Computed values

Pd5MgTe [P4/mmm, No. 123], (100)-oriented surface, top layer a half layer of MgPd2, then Pd3Te / DFT (r2SCAN) / tensile surface stress averaged over directions 1.1 N/m
V2Y2O7 [P-1, No. 2], (01-1)-oriented surface, top layer O, then 2 V / r2SCAN+U / tensile surface stress averaged over directions -0.4 N/m
CoFe5Ge6 [P2/m, No. 10], (100)-oriented surface, top layer a half layer of FeCo, then FeGe3 / DFT (r2SCAN) / tensile surface stress averaged over directions 1.0 N/m
BaTeO4 [P2_1/c, No. 14], (10-2)-oriented surface, top layer BaO, then O / DFT (r2SCAN) / tensile surface stress averaged over directions 0.5 N/m
LaRh2P2 [P4/nmm], (100) surface, ending in LaRh2P2 over LaRh2P2 / DFT (r2SCAN) / tensile surface stress averaged over directions 1.9 N/m
AuKO2 [Pmmm, No. 47], (010)-oriented surface, top layer a half layer of K, then AuO2 / DFT (r2SCAN) / tensile surface stress averaged over directions -0.4 N/m
cubic perovskite MnSrO3, (110)-oriented surface, top layer a half layer of O, then SrMnO / r2SCAN+U / tensile surface stress averaged over directions -0.1 N/m
MnLaSiN [P4/nmm, No. 129], (100)-oriented surface, top layer MnLaSiN, then MnLaSiN / DFT (r2SCAN) / tensile surface stress averaged over directions 0.0 N/m